Computed values

HSE06 run on CuAu-I ordered In0.5Ga0.5As finished: formation energy = -0.4 eV per atom
r²SCAN run on monoclinic BaBiO3 (C2/m) finished: formation energy = -2.0 eV per atom
r²SCAN run on ordered Mg0.75Cd0.25Se (P-43m) finished: formation energy = -1.3 eV per atom
r2SCAN+rVV10 run on tantalum disulphide (P-6m2) finished: formation energy = -1.2 eV per atom; vs measured: TaS2 (phase not stated): formation enthalpy = -354 kJ/mol (298.15 K)
LDA run on LiTiS2 (R3m) finished: formation energy = -1.5 eV per atom
r²SCAN run on Cu6 Sn5 (C2/c) finished: formation energy = 0.0 eV per atom; vs measured: formation enthalpy = -77.4 kJ/mol (η', 298 K)
r²SCAN run on D03 Fe3Ga finished: formation energy = -0.1 eV per atom
r²SCAN run on Ge5 Rh3 Sc2 (Cmc2_1) finished: formation energy = -0.7 eV per atom
r²SCAN run on Nb2 S1 Te2 (P2_1/m) finished: formation energy = -0.8 eV per atom
HSE06 run on Pr3O4Br (Cmcm) finished: formation energy = -3.3 eV per atom
r²SCAN run on O2 Sn3 Sr7 (Cmmm) finished: formation energy = -1.4 eV per atom
r²SCAN run on Au1 N1 Sr2 (Cmcm) finished: formation energy = -0.7 eV per atom